Simulation summary

Within optB86b-vdW, MnNi3Te3Se (R3m) is found to have a density of states within about 0.4 eV of the Fermi energy of 0.681 states/eV per atom.